r2SCAN+U run on LaBi3Fe4O12 (Pm) finished: density = 8.11 g cm⁻³
r2SCAN+rVV10 run on Rb2PuO2Cl4 (C2/m) finished: density = 4.24 g cm⁻³
r2SCAN run on Sr2PdPt4Al3 (P-4m2) finished: density = 9.72 g cm⁻³
r2SCAN run on BiCrO4Cl (C2/m) (remark: elastically unstable) finished: density = 4.98 g cm⁻³
r2SCAN run on K2NpF6 (Immm) finished: density = 4.68 g cm⁻³
r2SCAN run on Ag3VF8 (C222) (remark: elastically unstable) finished: density = 4.11 g cm⁻³
r2SCAN run on V3Pt5 (P4/mmm) finished: density = 16.3 g cm⁻³
r2SCAN run on Ag2Cr2AsS6 (C2/m) finished: density = 4.32 g cm⁻³
r2SCAN run on SiO2 (Cmcm) finished: density = 1.83 g cm⁻³; vs observed: SiO2 (hexagonal): density 2650 kg/m³ (298 K)
r2SCAN run on CaMg2Ga2 (I4/mmm) (remark: elastically unstable) finished: density = 3.36 g cm⁻³
r2SCAN run on Ti2Au2Ga (Cmmm) (remark: elastically unstable) finished: density = 11.1 g cm⁻³
r2SCAN run on CsTm2Cu3Se5 (Cmcm) finished: density = 6.87 g cm⁻³
r2SCAN run on Sc4Mg2Hf (Cmmm) finished: density = 3.97 g cm⁻³
r2SCAN+rVV10 run on In2GeTe4 (I-4) finished: density = 5.33 g cm⁻³
r2SCAN run on Y2MgGeO6 (R-3) finished: density = 5.63 g cm⁻³
r2SCAN run on NiCu3 (R-3m) (remark: elastically unstable) finished: density = 9.27 g cm⁻³
r2SCAN+rVV10 run on NiNTe (Immm) finished: density = 5.30 g cm⁻³
r2SCAN+rVV10 run on CoNbTe2 (Cmce) finished: density = 7.44 g cm⁻³
r2SCAN run on LaCu2Ge3 (I4/mmm) finished: density = 7.27 g cm⁻³
r2SCAN+rVV10 run on C12H15ClO3S (C2) finished: density = 1.49 g cm⁻³
r2SCAN run on La2Zn2Si3 (Cmcm) finished: density = 5.68 g cm⁻³
r2SCAN+U run on Cu2Co3Mn3O16 (Cm) finished: density = 4.97 g cm⁻³
r2SCAN+rVV10 run on PuTe (Pm-3m) finished: density = 11.2 g cm⁻³; vs observed: PuTe (NaCl type, Fm-3m): density 10.33 g/cm³ (X-ray density)
r2SCAN+U run on Ca2Mn(BO3)2 (C2/m) finished: density = 3.53 g cm⁻³